First-principles data

Trimethylindium adsorbed on a full inhibitor layer of aniline (bound by aniline → C6H6N* + ½ H2; 2.6 per nm²) on clean (110) surface of molybdenum (1.54 nm² cell) was studied in r2SCAN+rVV10, where its shortest distance from the molecule's In to an inhibitor's C equals 2.78 Å, its height of the precursor's In above the undisturbed layer's top heavy atom equals 2.6 Å and its net Bader charge of the adsorbed molecule equals -0.05 e.
the surface reaction SiHOCH(CH<sub>2</sub>N(CH<sub>3</sub>)<sub>2</sub>)(CH<sub>3</sub>)(ads) → SiOCH(CH<sub>2</sub>N(CH<sub>3</sub>)<sub>2</sub>)(CH<sub>3</sub>)(ads) + H(ads) on Cu(111) was studied in optB88-vdW//rev-vdW-DF2 (remark: the same calculation in rev-vdW-DF2 missed its lab check; a lower path, on which other bonds change too, may exist), where its activation barrier from the adsorbed reactant equals 0.62 eV.
An O atom (bonded to 3 In and 1 Ga; 2.89 Å from the defect) at interstitial H (charge +1; as a hydroxyl; nearest metals Zn at 2.5 Å, In at 2.6 Å, Ga at 2.6 Å, Zn at 2.6 Å and Zn at 2.8 Å) in amorphous InGaZnO4 of low density (4.75 g/cm³) was studied in DFT (r2SCAN) (remark: not checked against measurements; a learned potential made the glass; includes a lasting rearrangement of the glass; without the cell's charged background, about 0.2 eV higher per unit of positive charge; with the core hole its sign may differ), where its initial-state O 1s binding-energy shift (relative to its element's mean in the defect-free film) equals 0.41 eV and its initial-state O 1s binding-energy shift (relative to the same atom without the defect) equals -0.17 eV.
A surface Si atom (bonded to 3 Si, and to S of the adsorbate; 2.8 Å below the adsorbate-free surface's top heavy atom; one of 2 alike) beside reacted SF4 (split into F2S (on Si) and 2 × F (on Si)) on dimerized Si(100) (2×1) with a monolayer of H, one on each dimer atom (coverage 0.85 per nm²) was studied in r2SCAN+rVV10 (remark: other products may be lower), where its shortest bond length Si-Si equals 2.32 Å, its longest bond length Si-Si equals 2.36 Å and its bond length Si-S (to the adsorbate) equals 2.29 Å.
Within rev-vdW-DF2//r2SCAN+rVV10, the reaction [C6H7N]* + MoCl5 → [C6H7N]·MoCl5 at a full inhibitor layer of aniline (bound by aniline → C6H6N* + H*; 1.7 per nm²) on adsorbate-free amorphous HfO<sub>2</sub> (1.19 nm² cell) (remark: not checked against measurements; one patch of a glass that a learned potential made) is found to have a transition-state energy (relative to the separated reactants) of -0.59 eV, an activation barrier (from the adsorbed state) of 1.61 eV and a reaction energy (from the separated reactants to the separated products) of 0.85 eV.
A surface Ir atom (bonded to 9 Ir, and to C and Co of the adsorbate; 0.2 Å above the adsorbate-free surface's top heavy atom; one of 2 alike) beside the adsorbed product of the step CoCp(CO)2 → Co(C5H5)(CO)* + CO* on pristine iridium (111) substrate (coverage 0.98 per nm²) was studied in RPBE ΔSCF on r2SCAN+rVV10 geometries (remark: its lab check passed, but had no case like this; the product may have lower forms), where its core-level Ir 4f7/2 binding energy (from the Fermi level, calibrated to one measured line) equals 60.43 eV and its core-level Ir 4f7/2 binding-energy shift (relative to the substrate's own line) equals -0.38 eV.
Within scalar-relativistic CCSD(T), a pair of neutral Rb and Pd atoms in vacuum (lowest electronic state found, head-on collision, by centre-of-mass energy) (remark: not checked against measurements) is found to have a distance of closest approach (at 1 eV) of 1.961 Å, a distance of closest approach (at 3 eV) of 1.831 Å, a distance of closest approach (at 10 eV) of 1.626 Å, a distance of closest approach (at 30 eV) of 1.401 Å, a distance of closest approach (at 100 eV) of 1.138 Å and a distance of closest approach (at 300 eV) of 0.909 Å.
Within HSE06-D3(BJ)//r2SCAN+rVV10, the reaction Mo(C6H6)2 → Mo(C6H6)* + C6H6 on AlN(0001) fully covered by NH<sub>2</sub> and NH<sub>3</sub> in a 3:1 ratio, one per top Al site (1.00 nm² cell) (remark: r2SCAN+rVV10 missed its lab check on barriers; a lower path may exist; a structure isn't fully relaxed; from a constrained structure, not a true saddle; the polar slab has an unscreened field) is found to have a transition-state energy (relative to the separated reactants) of 1.77 eV.
Within r2SCAN+rVV10, Pca2₁ Hf<sub>0.5</sub>Zr<sub>0.5</sub>O<sub>2</sub> with 12.5% Ce on the cation sites ((001) film at -2% biaxial strain, one quasi-random Hf14Zr14Ce4O64 cell) (remark: not checked against measurements) is found to have a lattice constant a of 5.183 Å, a lattice constant b of 4.991 Å and a lattice constant c of 5.197 Å.
Trichloro(cyclopentadienyl)hafnium adsorbed on a full inhibitor layer of acetic acid (bound by AcOH + NH2* → C2H3O2* + NH3; 4.3 per nm²), less one molecule per cell, on amorphous Si<sub>3</sub>N<sub>4</sub> with 4.3×10¹⁴ cm⁻² NH<sub>2</sub> and 4.3×10¹⁴ cm⁻² NH (1.16 nm² cell) was studied in ωB97M-V//r2SCAN+rVV10 (remark: not checked against measurements; one patch of a glass that a learned potential made; the slab has a lower form), where its molecular adsorption energy (negative if bound) equals -1.71 eV.
The Co<sub>In</sub> defect in ordered In<sub>0.125</sub>Al<sub>0.875</sub>N in Cm, no. 8 (an ordered alloy, with chemical potentials relative to the elements of -0.07 eV for Co and 0 eV for In) was studied in r2SCAN with HSE06 band edges (remark: not checked against measurements), where its formation energy with Fermi level at valence band top (charge +2) equals -0.77 eV, its formation energy with Fermi level at valence band top (charge +1) equals -0.19 eV, its formation energy with Fermi level at valence band top (charge 0) equals 0.95 eV, its formation energy with Fermi level at valence band top (charge -1) equals 3.40 eV, its formation energy with Fermi level at valence band top (charge -2) equals 8.68 eV and its formation energy with Fermi level in mid gap equals 0.95 eV.
Within rev-vdW-DF2, atomic O adsorbed on Ru(0001) precovered with 5.9 O per nm² (1.02 nm² cell) (remark: this method missed its lab check on clean surfaces) is found to have a formation energy (against H2O(g) and H2(g)) of 0.04 eV and a change in adsorption energy from the clean surface (positive if weaker) of 0.67 eV.
the dissociative attachment process e + SF<sub>5</sub>Br → F + SF<sub>4</sub>Br⁻ in the gas phase was studied in PBE0-D3(BJ)//ωB97X-D3(BJ) (remark: not checked against measurements), where its thermochemical threshold energy at 0 K equals -0.60 eV.
an As dangling bond (backed by two Ga and one As) near the interface of Al2O3 on As-terminated GaAs(001) (1.2 Å into the GaAs from interface 1, the upper As-terminated (001) face of GaAs against Al2O3, total charge 0, reaction: As• + H2 → As-H + H) was studied in LC-ωPBE + transition-state theory with a kT/h prefactor (remark: one path at one site in one model; the dangling bond's spin starts on another atom; a route with other bond changes is lower; the released atom ends up bonded, not free; not checked against measurements), where its log10 of the zero-point-corrected forward rate per second (at 125 °C) equals 4.5, its log10 of the zero-point-corrected forward rate per second (at 400 °C) equals 8.2, its log10 of the zero-point-corrected reverse rate per second (at 125 °C) equals 2.5 and its log10 of the zero-point-corrected reverse rate per second (at 400 °C) equals 7.0.
Within B3LYP-D4/C-PCM with 12 explicit outer waters, aqueous [InF4(H2O)2]⁻ (octahedral, singlet) is found to have a mean bond length from In to F of 2.106 Å, a mean bond length from In to water of 2.222 Å, a number of hydrogen bonds donated to the outer waters of 4 and a number of hydrogen bonds accepted from the outer waters of 7.
SiBr<sub>4</sub>* → SiBr<sub>3</sub>* + Br* on the Si-terminated Mo<sub>3</sub>Si(110) surface was studied in RPBE//rev-vdW-DF2 (remark: DFT didn't follow the whole path), where its energy of the transition state relative to the gas-phase reactant equals 0.62 eV.